Simulation summary

crystal, space group, system, method, remark, result, experimental value
GeSi2, Imm2, "neutral interstitial copper atom (Cu_i), 30-atom supercell", PBE, -, computed widest gap near the Fermi level 0.299 eV; computed gap between filled and empty levels 0.000 eV, -
SnPt2S6, C2/m, "sheet, 1 monolayer", r2SCAN+rVV10, -, ionization potential 6.43 eV, -
In5NP2As2, R3m, -, PBE, -, volume 25.5 Å³/atom, -
ordered PtNiGe0.5Si1.5, Pm, "palladium-on-platinum substitution (Pd_Pt) (site 1 of 2), doped with 25% palladium", PBEsol, -, lattice constant a 5.397 Å; lattice constant b 3.447 Å; lattice constant c 5.859 Å; mean distance from the doped site to its 10 nearest neighbours 2.632 Å; change in volume per atom -0.338 %, -
LaMg2Al3, P6/mmm, "Cu substituting for Mg, 1 in 12", PBEsol, -, substitution energy -0.47 eV, -
RbAuC2N2, R-3, -, revPBE, -, formation energy -0.19 eV/atom, -
As2S3, P-1, -, PET-MAD-S 1.6+D3(BJ) (machine-learned potential), -, formation energy -0.24 eV/atom, "As2S3 (α, orpiment, P21/c): formation enthalpy = -85.8 kJ/mol (298.15 K)"
TiVC2, R-3m, "(11-20) surface, 6.0 Å film", PBE, -, density of states within about 0.2 eV of the Fermi level 0.487 states/eV per atom, -
alpha-MgSO4, -, "neutral vacancy on the sulfur sublattice (V_S), 36-atom supercell", r2SCAN, -, mean outward shift of the defect site's first shell of neighbours -0.409 Å; largest shift of a host atom 1.124 Å, -
TiSiN2O, Cc, "(010) surface, 11.6 Å film", PBEsol, -, electron affinity 3.37 eV, -
In2AlP2As (010), Cm, slab thickness = 4.1 Å, PBE+D3, -, computed band gap 1.97 eV, -
InGa4P3As2, Cm, -, PBE, -, lattice constant a 6.959 Å; lattice constant b 4.018 Å; lattice constant c 16.66 Å, -
Ga2AlAs3 (11-20), P3m1, slab thickness = 10.0 Å, WC, -, computed smallest direct gap 1.196 eV, -
KIn2Ga2 (100), I4/mmm, slab thickness = 11.5 Å, PBE, doubtful: it includes the strain energy of another functional's geometry, surface energy 0.40 J/m2, -
ScAl2N3, P63mc, "neutral native scandium interstitial (Sc_i), 48-atom host supercell, chemical potentials taken from the elemental phases", PBEsol, -, formation energy 5.38 eV, -
Cs2Os4O11N, C2, middle pair, r2SCAN, -, lattice constant a 10.14 Å; lattice constant b 10.16 Å; lattice constant c 10.15 Å; shortest distance between the two N atoms 3.311 Å, -